Relaxed structures from a DFT study of these cases:
- an N vacancy with added H near the interface of Si3N4 on the polar faces of GaN
- an N vacancy near the interface of Si3N4 on the polar faces of GaN

They can include metastable forms and reference structures, such as a clean host or a free molecule. Learned potentials proposed many of the starting structures, and made any amorphous part.

A periodic cell (Ga75H22N145Si50), relaxed in r2SCAN:
292
Lattice="11.4786 0 0 -0.4415 11.4701 0 -0.2932 -0.2245 23.9293" pbc="T T T"
H 7.281 10.405 -0.002
N 10.175 1.26 0.438
N 0.056 6.65 0.545
N 9.194 4.432 0.692
N 1.698 0.451 0.838
N 6.998 2.018 0.798
N 3.849 2.741 0.842
N 0.775 3.592 0.838
N 6.132 5.026 0.785
N 10.567 9.658 0.779
N 4.319 11.114 0.793
N 3.098 5.811 0.911
N 8.329 7.371 0.911
N 5.286 8.113 0.902
N 2.203 8.88 0.858
N 7.445 10.46 0.99
Ga 8.75 2.53 1.25
Ga 10.155 7.863 1.34
Ga 9.265 11.002 1.308
Ga 6.548 0.319 1.434
Ga 3.382 0.931 1.449
Ga 0.419 1.702 1.357
Ga 5.695 3.217 1.422
Ga 10.961 4.897 1.422
Ga 1.801 7.053 1.381
Ga 0.868 10.202 1.395
Ga 2.597 4.114 1.468
Ga 7.853 5.587 1.47
Ga 4.777 6.323 1.489
Ga 7.034 8.659 1.504
Ga 3.953 9.362 1.531
N 0.372 1.763 3.332
N 8.808 2.537 3.268
N 10.968 4.852 3.341
N 10.13 7.872 3.3
N 9.266 10.975 3.281
N 6.558 0.252 3.384
N 3.48 0.991 3.395
N 5.652 3.322 3.386
N 2.571 4.029 3.403
N 7.868 5.583 3.39
N 1.7 7.111 3.362
N 7.083 8.681 3.394
N 0.85 10.139 3.37
N 4.828 6.44 3.487
N 3.952 9.404 3.458
Ga 1.695 0.471 3.986
Ga 10.107 1.27 3.988
Ga 7.02 2.053 3.953
Ga 3.9 2.774 4.031
Ga 0.805 3.53 3.999
Ga 9.206 4.301 3.987
Ga 3.026 5.83 4.005
Ga -0.049 6.621 4.013
Ga 8.37 7.372 3.996
Ga 2.157 8.873 4.033
Ga 10.558 9.668 3.972
Ga 7.499 10.487 3.972
Ga 4.365 11.216 4.007
Ga 6.086 5.099 4.06
Ga 5.361 8.229 4.21
N 7.007 2.058 5.924
N 9.172 4.306 5.937
N 2.884 5.691 5.945
N 8.307 7.378 5.938
N 10.556 9.653 5.934
N 7.497 10.494 5.924
N 4.395 11.385 5.942
N 1.691 0.454 5.963
N 10.083 1.239 5.952
N 3.886 2.772 5.983
N 0.749 3.481 5.954
N 6.043 5.104 6.006
N -0.133 6.574 5.958
N 2.141 8.821 5.974
H 4.153 10.476 6.318
Ga 6.899 8.691 6.41
Ga 6.631 0.281 6.59
Ga 3.409 1.032 6.638
Ga 0.356 1.712 6.628
Ga 8.763 2.52 6.587
Ga 5.652 3.279 6.608
Ga 2.502 3.965 6.62
Ga 10.939 4.779 6.593
Ga 7.838 5.594 6.573
Ga 1.629 7.014 6.592
Ga 10.066 7.897 6.596
Ga 0.854 10.134 6.625
Ga 9.244 10.921 6.603
Ga 4.604 6.23 6.719
Ga 3.918 8.492 6.736
N 6.943 8.596 8.421
N 6.547 0.177 8.539
N 8.75 2.483 8.541
N 10.978 4.771 8.547
N 7.861 5.547 8.509
N 1.696 7.053 8.543
N 10.088 7.892 8.545
N 3.907 9.295 8.528
N 3.437 0.942 8.579
N 0.374 1.698 8.602
N 5.657 3.2 8.555
N 2.547 3.973 8.58
N 0.819 10.123 8.593
N 9.205 10.887 8.564
N 4.767 6.179 8.678
Ga 9.191 4.29 9.134
Ga -0.082 6.583 9.145
Ga 8.3 7.35 9.086
Ga 7.424 10.354 9.146
Ga 4.317 11.097 9.13
Ga 10.069 1.206 9.198
Ga 6.988 1.953 9.195
Ga 3.888 2.726 9.236
Ga 6.134 4.958 9.207
Ga 2.97 5.748 9.248
Ga 5.24 8.009 9.172
Ga 2.126 8.829 9.223
Ga 1.697 0.418 9.288
Ga 0.806 3.483 9.258
Ga 10.539 9.662 9.278
N 8.327 7.364 11.014
N 10.052 1.225 11.137
N 9.19 4.325 11.058
N -0.074 6.618 11.064
N 5.244 8.016 11.097
N 7.418 10.365 11.127
N 4.272 11.062 11.081
N 6.987 1.934 11.16
N 3.889 2.733 11.187
N 6.146 4.946 11.152
N 2.98 5.774 11.183
N 2.14 8.81 11.179
N 1.708 0.407 11.267
N 0.812 3.502 11.255
N 10.547 9.725 11.31
Ga 6.466 0.125 11.701
Ga 8.765 2.549 11.703
Ga 10.951 4.85 11.663
Ga 7.869 5.611 11.724
Ga 4.787 6.217 11.714
Ga 10.074 7.882 11.724
Ga 6.993 8.569 11.709
Ga 3.927 9.259 11.746
Ga 5.663 3.184 11.799
Ga 1.66 7.033 11.83
Ga 3.486 0.931 11.856
Ga 0.338 1.685 11.863
Ga 2.589 4.021 11.947
Ga 9.114 10.978 11.852
Ga 0.921 10.084 12.01
H 3.753 1.077 13.436
H 0.196 1.493 13.4
N 6.1 -0.023 13.539
N 8.941 2.94 13.554
N 10.789 5.191 13.594
N 8.081 5.77 13.639
N 5.008 6.087 13.612
N 9.991 7.813 13.625
N 6.981 8.274 13.598
N 1.395 7.118 13.749
N 4.055 8.667 13.744
N 2.946 4.258 13.813
N 9.023 -0.025 13.925
N 5.572 3.111 13.879
H -0.018 4.529 14.014
N 1.564 9.805 13.959
H 6.545 3.361 14.098
Si 9.145 4.562 14.088
H 4.26 9.606 14.121
Si 8.399 7.413 14.155
Si 5.492 7.597 14.198
Si -0.226 6.83 14.269
Si 4.552 4.635 14.367
H 0.444 2.652 14.461
Si 2.38 8.326 14.486
H 9.323 10.948 14.47
Si 5.6 1.308 14.577
Si 6.958 11.152 14.611
Si 8.834 1.696 14.709
N 0.547 3.39 15.163
N 7.255 1.351 15.274
Si 2.171 3.893 15.282
Si 0.896 10.592 15.253
N 1.524 0.799 15.508
N 10.672 10.638 15.679
N 9.195 4.317 15.756
N 4.657 0.448 15.906
N 10.092 1.825 15.91
N 3.366 2.729 15.863
N 5.693 7.639 15.91
N 8.469 7.853 15.861
N 6.59 10.163 15.929
N -0.39 6.784 16.019
N 4.711 4.823 16.095
Si 10.606 3.451 16.182
N 2.805 8.036 16.174
Si -0.102 0.799 16.281
Si 3.021 1.166 16.288
H 9.039 5.111 16.364
N 1.954 5.247 16.406
Si 7.038 8.579 16.447
Si 9.806 7.582 16.903
Si 4.376 7.921 16.905
N 1.292 10.024 16.897
Si 5.275 10.857 16.922
Si 4.54 3.333 16.99
H 6.424 2.052 17.068
Si 3.45 5.387 17.21
Si 0.501 5.748 17.157
Si -0.36 10.195 17.3
N 4.251 9.571 17.534
N 11.071 4.206 17.618
Si 2.514 9.164 17.607
N 5.7 2.354 17.725
H 6.815 6.043 17.85
N 2.6 1.342 17.939
N 10.305 8.914 17.943
N -0.141 0.314 18.005
N 9.4 6.433 18.096
N 4.067 6.693 18.106
N 6.859 0.116 18.176
N 3.501 3.996 18.207
N 7.09 8.763 18.158
H 2.055 0.602 18.355
N 0.611 6.747 18.59
H 8.745 2.138 18.658
Si 7.931 5.99 18.806
Si 2.676 2.726 18.945
Si 7.378 10.357 18.883
N 9.646 2.204 19.124
Si 10.066 3.885 19.061
Si 5.923 1.274 19.159
N 2.112 8.852 19.342
Si 10.368 0.685 19.422
N 8.361 4.427 19.351
Si 10.573 6.511 19.377
N 8.985 10.671 19.506
Si 10.117 9.297 19.647
Si 6.507 8.125 19.727
Si 4.282 6.277 19.831
Si 1.611 7.27 19.945
N 4.984 -0.061 19.96
N 1.3 3.028 19.968
N 3.814 2.306 20.137
N 10.936 4.978 20.081
N 5.434 4.905 20.172
N 2.571 5.861 20.275
N 7.506 6.865 20.258
N 9.91 7.772 20.321
N 4.899 7.925 20.278
N 6.644 9.756 20.321
N 6.405 2.477 20.379
N 2.149 0.322 20.52
Si 7.12 4.043 20.452
Si 1.133 4.656 20.615
N -0.022 9.894 20.601
Si 1.724 10.067 20.592
Si 3.783 0.744 20.808
Si 4.901 3.374 20.765
Si 4.787 9.741 20.811
N 10.994 0.943 21.14
Si 1.136 1.602 21.062
H -0.383 10.707 21.117
Si 8.706 7.382 21.475
H 0.174 8.241 21.523
N 0.716 7.377 21.564
N 3.146 9.883 21.686
Si 7.271 10.103 21.917
N 8.37 0.299 22.141
N 7.365 4.319 22.19
N 0.789 4.841 22.326
N 8.222 8.761 22.319
N 4.525 3.652 22.423
N 9.56 6.04 22.369
N 5.539 10.156 22.409
H 7.563 0.848 22.46
N 4.086 0.948 22.484
Si 9.81 1.276 22.5
N 1.682 2.311 22.543
N 10.126 3.052 22.521
H 5.494 6.141 22.566
Si -0.147 6.25 22.654
Si 8.976 4.414 22.844
Si 0.389 3.366 23.046
Si 5.785 4.749 22.961
Si 4.061 10.835 22.97
Si 3.438 2.42 23.052
H 10.215 9.421 23.686
H 7.993 7.268 23.827
H 4.99 7.916 23.81
H 1.982 8.656 23.766

A periodic cell (Ga75H22N145Si50), relaxed in r2SCAN:
292
Lattice="11.4786 0 0 -0.4415 11.4701 0 -0.2932 -0.2245 23.9293" pbc="T T T"
H 7.264 10.353 0.007
N 10.19 1.223 0.441
N 0.068 6.618 0.541
N 9.214 4.384 0.681
N 1.716 0.425 0.846
N 7.017 1.94 0.791
N 0.794 3.559 0.839
N 6.157 4.963 0.774
N 10.574 9.629 0.771
N 4.322 11.056 0.81
N 3.858 2.694 0.851
N 3.099 5.769 0.894
N 8.347 7.332 0.899
N 5.296 8.064 0.903
N 2.219 8.85 0.875
N 7.448 10.407 0.996
Ga 8.761 2.479 1.248
Ga 10.172 7.832 1.331
Ga 9.264 10.964 1.307
Ga 0.432 1.671 1.361
Ga 5.716 3.144 1.398
Ga 10.979 4.863 1.417
Ga 7.882 5.544 1.442
Ga 4.793 6.258 1.442
Ga 1.815 7.021 1.377
Ga 0.874 10.174 1.391
Ga 6.545 0.254 1.458
Ga 3.4 0.878 1.476
Ga 2.614 4.076 1.477
Ga 7.046 8.604 1.505
Ga 3.971 9.304 1.578
N 0.383 1.74 3.34
N 8.813 2.48 3.266
N 10.998 4.818 3.336
N 10.157 7.836 3.288
N 9.252 10.935 3.283
N 6.54 0.162 3.407
N 3.502 0.912 3.43
N 5.678 3.217 3.355
N 2.608 3.997 3.422
N 7.92 5.523 3.357
N 4.875 6.307 3.426
N 1.723 7.081 3.36
N 7.102 8.602 3.395
N 0.84 10.119 3.358
N 3.985 9.283 3.517
Ga 1.696 0.441 3.997
Ga 10.118 1.225 3.991
Ga 7.032 1.955 3.959
Ga 3.925 2.71 4.032
Ga 0.837 3.505 4.005
Ga 9.245 4.239 3.971
Ga 6.152 4.982 3.96
Ga 3.067 5.813 3.993
Ga -0.023 6.588 4.009
Ga 8.413 7.309 3.98
Ga 2.136 8.855 4.047
Ga 10.552 9.639 3.966
Ga 7.489 10.41 3.983
Ga 4.362 11.104 4.1
Ga 5.416 8.03 4.205
N 7.016 1.906 5.932
N 9.249 4.227 5.923
N 6.277 4.842 5.894
N 3.014 5.851 5.949
N 8.399 7.294 5.92
N 10.471 9.654 5.923
N 7.428 10.369 5.936
N 1.67 0.475 5.97
N 10.097 1.208 5.956
N 3.912 2.725 5.984
N 0.844 3.521 5.961
N -0.096 6.566 5.954
N 1.952 8.925 5.972
N 4.306 11.082 6.047
H 5.552 5.455 6.249
Ga 6.945 8.518 6.412
Ga 6.536 0.136 6.611
Ga 3.426 0.95 6.64
Ga 0.376 1.751 6.631
Ga 8.762 2.461 6.584
Ga 5.689 3.131 6.606
Ga 2.618 4.053 6.607
Ga 10.994 4.773 6.591
Ga 7.967 5.528 6.553
Ga 1.629 7.118 6.594
Ga 10.099 7.884 6.597
Ga 0.711 10.2 6.637
Ga 9.17 10.899 6.604
Ga 4.349 7.063 6.726
Ga 3.702 9.344 6.739
N 6.931 8.627 8.423
N 8.742 2.505 8.536
N 5.653 3.249 8.542
N 10.977 4.802 8.543
N 7.87 5.573 8.479
N 4.768 6.357 8.521
N 1.682 7.119 8.544
N 10.078 7.92 8.547
N 6.515 0.208 8.572
N 3.412 1.005 8.594
N 0.368 1.748 8.605
N 2.568 4.052 8.563
N 0.765 10.181 8.612
N 9.176 10.919 8.565
N 3.815 9.447 8.687
Ga 9.19 4.307 9.126
Ga 6.1 5.054 9.106
Ga -0.087 6.614 9.144
Ga 8.287 7.377 9.084
Ga 10.065 1.235 9.195
Ga 6.982 1.989 9.195
Ga 3.878 2.781 9.227
Ga 0.822 3.533 9.245
Ga 2.99 5.833 9.2
Ga 5.195 8.153 9.176
Ga 7.404 10.39 9.155
Ga 4.284 11.206 9.23
Ga 1.68 0.466 9.307
Ga 2.068 8.892 9.273
Ga 10.503 9.695 9.294
N 9.18 4.353 11.048
N 8.316 7.398 11.009
N 10.046 1.254 11.135
N 6.119 5.011 11.073
N 2.989 5.826 11.145
N -0.081 6.649 11.062
N 5.226 8.079 11.101
N 7.405 10.402 11.136
N 6.979 1.977 11.159
N 3.88 2.781 11.18
N 0.814 3.544 11.243
N 2.11 8.85 11.218
N 4.255 11.136 11.159
N 1.701 0.448 11.294
N 10.527 9.756 11.326
Ga 6.467 0.171 11.725
Ga 8.759 2.578 11.698
Ga 10.943 4.88 11.653
Ga 7.85 5.64 11.697
Ga 4.783 6.272 11.703
Ga 10.065 7.908 11.728
Ga 6.983 8.604 11.713
Ga 5.657 3.244 11.767
Ga 1.653 7.064 11.829
Ga 3.904 9.314 11.767
Ga 3.471 0.998 11.896
Ga 0.328 1.73 11.862
Ga 2.589 4.075 11.929
Ga 9.101 11.011 11.862
Ga 0.899 10.122 12.037
H 0.174 1.54 13.398
H 3.779 1.16 13.478
N 8.936 2.955 13.55
N 6.1 -0.013 13.554
N 10.783 5.203 13.584
N 8.071 5.78 13.618
N 5.007 6.106 13.598
N 9.986 7.821 13.627
N 6.977 8.287 13.598
N 2.949 4.276 13.803
N 1.393 7.124 13.75
N 4.047 8.684 13.756
N 9.017 -0.005 13.931
N 5.578 3.142 13.858
H -0.025 4.537 14.001
N 1.557 9.814 13.974
H 6.55 3.386 14.082
Si 9.138 4.577 14.077
H 4.252 9.618 14.144
Si 8.391 7.419 14.15
Si 5.486 7.613 14.197
Si -0.229 6.837 14.267
H 0.441 2.663 14.449
Si 4.557 4.649 14.355
Si 2.374 8.333 14.493
H 9.318 10.967 14.473
Si 5.582 1.324 14.57
Si 6.954 11.173 14.626
Si 8.825 1.716 14.711
N 0.547 3.402 15.15
N 7.246 1.374 15.279
Si 2.173 3.9 15.27
Si 0.888 10.596 15.266
N 1.514 0.804 15.512
N 9.198 4.332 15.744
N 10.663 10.641 15.686
N 3.366 2.729 15.85
N 4.651 0.446 15.907
N 10.089 1.836 15.908
N 5.689 7.643 15.908
N 8.465 7.848 15.86
N 6.589 10.167 15.933
N -0.39 6.784 16.016
N 4.711 4.822 16.088
Si 10.607 3.46 16.169
N 2.798 8.034 16.18
Si -0.112 0.802 16.287
Si 3.018 1.167 16.284
H 9.038 5.118 16.36
N 1.957 5.245 16.404
Si 7.036 8.579 16.446
Si 9.803 7.577 16.902
Si 4.372 7.917 16.908
N 1.286 10.025 16.907
Si 5.27 10.855 16.924
Si 4.543 3.328 16.981
H 6.425 2.044 17.067
Si 3.452 5.379 17.209
Si 0.503 5.745 17.153
Si -0.368 10.193 17.306
N 4.247 9.568 17.535
N 11.071 4.2 17.612
Si 2.509 9.161 17.609
N 5.698 2.345 17.723
H 6.815 6.032 17.844
N 2.602 1.335 17.935
N 10.302 8.907 17.944
N -0.147 0.312 18.009
N 9.402 6.424 18.092
N 4.071 6.683 18.106
N 6.858 0.107 18.178
N 3.505 3.985 18.203
N 7.089 8.754 18.158
H 2.06 0.592 18.349
N 0.612 6.738 18.588
H 8.741 2.128 18.674
Si 7.933 5.977 18.799
Si 2.685 2.712 18.944
Si 7.377 10.347 18.887
N 9.647 2.193 19.132
Si 10.068 3.873 19.054
Si 5.918 1.26 19.158
N 8.362 4.412 19.339
N 2.116 8.836 19.343
Si 10.367 0.673 19.427
Si 10.576 6.497 19.373
N 8.985 10.659 19.511
Si 6.511 8.109 19.726
Si 10.117 9.283 19.651
Si 4.286 6.261 19.83
Si 1.614 7.253 19.943
N 4.988 -0.083 19.964
N 1.308 3.009 19.968
N 3.823 2.28 20.135
N 10.94 4.962 20.076
N 5.436 4.885 20.177
N 2.573 5.843 20.271
N 7.509 6.846 20.253
N 9.913 7.755 20.32
N 4.904 7.906 20.279
N 6.649 9.738 20.325
N 6.411 2.458 20.374
Si 7.126 4.022 20.443
N 2.156 0.3 20.519
Si 1.136 4.637 20.612
N -0.02 9.874 20.603
Si 1.728 10.045 20.595
Si 3.789 0.719 20.814
Si 4.907 3.35 20.766
Si 4.791 9.719 20.815
N 11.002 0.919 21.138
Si 1.144 1.581 21.059
H -0.378 10.691 21.116
Si 8.71 7.356 21.473
H 0.177 8.217 21.525
N 0.72 7.354 21.563
N 3.148 9.853 21.69
Si 7.275 10.077 21.922
N 8.379 0.27 22.153
N 7.382 4.286 22.18
N 0.796 4.815 22.322
N 8.225 8.732 22.32
N 4.534 3.614 22.427
N 9.569 6.011 22.365
N 5.542 10.125 22.416
H 7.581 0.807 22.515
N 4.091 0.91 22.493
Si 9.822 1.244 22.502
N 1.693 2.283 22.541
N 10.146 3.019 22.518
H 5.508 6.102 22.575
Si -0.139 6.224 22.651
Si 8.993 4.379 22.835
Si 0.404 3.338 23.046
Si 5.803 4.705 22.953
Si 4.061 10.795 22.982
Si 3.443 2.38 23.059
H 10.216 9.395 23.679
H 8.01 7.242 23.816
H 4.992 7.899 23.812
H 2.02 8.638 23.784

A periodic cell (Ga75H22N145Si50), relaxed in r2SCAN:
292
Lattice="11.4786 0 0 -0.4415 11.4701 0 -0.2932 -0.2245 23.9293" pbc="T T T"
H 7.224 10.374 0.003
N 10.166 1.25 0.442
N 0.048 6.632 0.542
N 9.191 4.411 0.694
N 1.691 0.451 0.835
N 6.989 1.983 0.811
N 3.844 2.727 0.847
N 0.779 3.585 0.841
N 6.133 5.006 0.792
N 2.137 8.863 0.782
N 10.531 9.65 0.757
N 4.302 11.121 0.765
N 3.104 5.801 0.935
N 8.318 7.351 0.91
N 5.265 8.109 0.898
N 7.416 10.435 0.992
Ga 8.739 2.507 1.258
Ga 10.152 7.85 1.323
Ga 9.233 10.99 1.305
Ga 0.409 1.696 1.361
Ga 5.692 3.191 1.422
Ga 10.957 4.88 1.425
Ga 1.793 7.039 1.371
Ga 3.884 9.365 1.39
Ga 0.827 10.202 1.363
Ga 6.524 0.288 1.456
Ga 3.373 0.917 1.463
Ga 2.6 4.101 1.484
Ga 7.857 5.565 1.475
Ga 4.79 6.312 1.489
Ga 7.02 8.634 1.516
N 0.364 1.757 3.336
N 8.791 2.502 3.275
N 10.972 4.827 3.344
N 1.711 7.09 3.35
N 10.18 7.851 3.28
N 3.747 9.453 3.315
N 0.781 10.153 3.335
N 9.229 10.962 3.28
N 6.523 0.187 3.407
N 3.48 0.943 3.416
N 5.652 3.265 3.386
N 2.589 4.017 3.423
N 7.889 5.549 3.394
N 7.133 8.626 3.392
N 4.873 6.403 3.484
H 4.31 8.64 3.545
Ga 1.677 0.459 3.992
Ga 10.1 1.247 3.994
Ga 7.009 1.989 3.975
Ga 3.898 2.73 4.05
Ga 0.816 3.516 4.01
Ga 9.217 4.256 3.995
Ga 3.05 5.828 4.017
Ga -0.022 6.584 4.021
Ga 8.477 7.322 3.995
Ga 2.014 8.871 4.034
Ga 10.518 9.665 3.97
Ga 7.478 10.437 3.992
Ga 6.115 5.006 4.065
Ga 4.345 11.154 4.089
Ga 5.83 7.766 4.557
N 6.971 1.984 5.943
N 9.19 4.254 5.942
N 8.482 7.297 5.944
N 10.513 9.652 5.929
N 7.472 10.433 5.943
N 1.682 0.451 5.962
N 10.087 1.223 5.957
N 3.898 2.696 5.995
N 0.789 3.489 5.961
N 6.05 5.122 6.006
N 2.955 5.743 5.957
N -0.06 6.546 5.96
N 2.023 8.859 5.96
N 4.334 11.007 6.016
Ga 7.104 8.59 6.478
Ga 6.53 0.17 6.598
Ga 3.457 0.892 6.629
Ga 0.371 1.721 6.633
Ga 8.74 2.475 6.592
Ga 5.646 3.277 6.61
Ga 2.558 3.977 6.616
Ga 10.961 4.768 6.598
Ga 7.871 5.557 6.567
Ga 1.688 7.056 6.602
Ga 10.169 7.872 6.618
Ga 3.85 9.102 6.642
Ga 0.782 10.159 6.634
Ga 9.217 10.916 6.614
Ga 4.609 6.477 6.67
N 6.963 8.602 8.436
N 8.744 2.485 8.543
N 7.869 5.556 8.503
N 1.699 7.077 8.547
N 6.527 0.182 8.558
N 3.433 0.955 8.581
N 0.374 1.715 8.606
N 5.654 3.23 8.555
N 2.56 4.002 8.573
N 10.978 4.779 8.55
N 4.765 6.272 8.602
N 10.106 7.902 8.562
N 3.856 9.354 8.596
N 0.797 10.146 8.604
N 9.198 10.899 8.572
Ga 9.191 4.291 9.132
Ga 8.318 7.348 9.101
Ga 5.208 8.079 9.144
Ga 10.07 1.218 9.202
Ga 6.978 1.966 9.188
Ga 3.885 2.738 9.224
Ga 6.117 5.01 9.161
Ga 2.986 5.784 9.223
Ga -0.068 6.588 9.153
Ga 2.106 8.85 9.243
Ga 7.42 10.377 9.158
Ga 4.298 11.127 9.18
Ga 1.696 0.435 9.296
Ga 0.817 3.501 9.253
Ga 10.531 9.677 9.296
N 8.33 7.378 11.021
N 10.051 1.238 11.141
N 9.187 4.337 11.056
N 6.134 4.979 11.115
N -0.071 6.628 11.07
N 5.241 8.047 11.082
N 7.415 10.383 11.135
N 4.264 11.092 11.121
N 6.982 1.953 11.158
N 3.885 2.751 11.18
N 2.989 5.795 11.164
N 2.127 8.826 11.198
N 1.708 0.425 11.281
N 0.815 3.52 11.251
N 10.541 9.74 11.325
Ga 6.466 0.146 11.711
Ga 8.76 2.561 11.701
Ga 10.948 4.861 11.662
Ga 7.861 5.623 11.714
Ga 4.789 6.248 11.704
Ga 10.078 7.893 11.731
Ga 6.989 8.584 11.706
Ga 3.92 9.279 11.749
Ga 5.66 3.213 11.777
Ga 1.663 7.044 11.832
Ga 3.483 0.96 11.874
Ga 0.337 1.705 11.864
Ga 2.593 4.045 11.934
Ga 9.11 10.994 11.862
Ga 0.916 10.101 12.023
H 0.188 1.518 13.402
N 6.099 -0.014 13.547
H 3.777 1.124 13.457
N 8.938 2.951 13.553
N 10.786 5.2 13.593
N 8.076 5.778 13.632
N 5.007 6.102 13.603
N 9.99 7.82 13.63
N 6.979 8.284 13.596
N 4.052 8.678 13.747
N 2.946 4.272 13.806
N 1.395 7.124 13.753
N 9.019 -0.01 13.931
N 5.573 3.132 13.867
H -0.022 4.536 14.012
N 1.562 9.814 13.967
H 6.546 3.38 14.087
Si 9.142 4.573 14.085
H 4.258 9.617 14.123
Si 8.395 7.42 14.152
Si 5.49 7.609 14.196
Si -0.226 6.837 14.27
Si 4.553 4.648 14.357
H 0.442 2.662 14.459
Si 2.379 8.335 14.488
H 9.319 10.963 14.476
Si 5.587 1.322 14.568
Si 6.955 11.17 14.618
Si 8.828 1.712 14.711
N 0.547 3.4 15.162
N 7.247 1.369 15.276
Si 2.171 3.905 15.275
Si 0.893 10.601 15.259
N 1.519 0.809 15.51
N 10.668 10.647 15.682
N 9.195 4.329 15.753
N 4.652 0.456 15.908
N 10.089 1.837 15.912
N 3.366 2.739 15.856
N 5.691 7.649 15.908
N 8.466 7.859 15.86
N 6.588 10.173 15.931
N -0.391 6.791 16.02
N 4.709 4.834 16.088
Si 10.605 3.461 16.179
N 2.802 8.044 16.177
Si -0.106 0.808 16.282
Si 3.019 1.177 16.285
H 9.037 5.122 16.362
N 1.952 5.256 16.403
Si 7.036 8.587 16.444
Si 9.803 7.588 16.902
Si 4.375 7.93 16.905
N 1.289 10.034 16.902
Si 5.271 10.867 16.921
Si 4.54 3.344 16.983
H 6.421 2.06 17.06
Si 3.45 5.397 17.203
Si 0.5 5.755 17.156
Si -0.364 10.202 17.303
N 4.25 9.579 17.536
N 11.068 4.213 17.619
Si 2.512 9.171 17.606
N 5.701 2.365 17.721
H 6.811 6.046 17.848
N 2.594 1.355 17.935
N 10.303 8.919 17.944
N -0.145 0.322 18.007
N 9.397 6.439 18.095
N 4.067 6.7 18.105
N 6.861 0.125 18.174
N 3.501 4.007 18.201
N 7.089 8.769 18.156
H 2.044 0.617 18.347
N 0.608 6.751 18.592
H 8.746 2.143 18.652
Si 7.928 5.994 18.804
Si 2.672 2.738 18.938
Si 7.377 10.364 18.88
N 9.643 2.209 19.128
Si 10.064 3.89 19.061
Si 5.925 1.283 19.152
N 2.11 8.855 19.341
Si 10.365 0.69 19.423
N 8.358 4.432 19.352
Si 10.57 6.515 19.375
N 8.983 10.675 19.509
Si 10.115 9.301 19.648
Si 6.506 8.131 19.723
Si 4.28 6.283 19.828
Si 1.609 7.274 19.944
N 4.982 -0.052 19.951
N 1.296 3.034 19.965
N 3.808 2.319 20.131
N 10.932 4.983 20.083
N 5.431 4.912 20.178
N 2.569 5.866 20.276
N 7.503 6.868 20.255
N 9.908 7.775 20.323
N 4.898 7.931 20.276
N 6.643 9.762 20.318
N 6.401 2.483 20.377
N 2.146 0.328 20.512
Si 7.117 4.047 20.451
Si 1.13 4.66 20.614
N -0.023 9.896 20.602
Si 1.723 10.073 20.586
Si 3.779 0.756 20.793
Si 4.897 3.379 20.766
Si 4.787 9.747 20.802
N 10.993 0.945 21.14
Si 1.134 1.607 21.057
H -0.384 10.71 21.118
Si 8.701 7.382 21.473
H 0.169 8.241 21.526
N 0.713 7.378 21.569
N 3.146 9.89 21.677
Si 7.27 10.106 21.914
N 8.37 0.3 22.144
N 7.364 4.314 22.192
N 0.789 4.84 22.326
N 8.217 8.761 22.318
N 4.52 3.654 22.428
N 9.554 6.036 22.369
N 5.538 10.164 22.403
H 7.566 0.841 22.484
N 4.086 0.96 22.467
Si 9.81 1.273 22.501
N 1.681 2.311 22.541
N 10.13 3.049 22.525
H 5.5 6.139 22.582
Si -0.154 6.244 22.65
Si 8.974 4.407 22.846
Si 4.061 10.853 22.947
Si 0.391 3.364 23.048
Si 5.786 4.741 22.966
Si 3.432 2.419 23.053
H 1.859 8.611 23.688
H 10.152 9.411 23.666
H 7.982 7.238 23.825
H 5.004 7.885 23.805
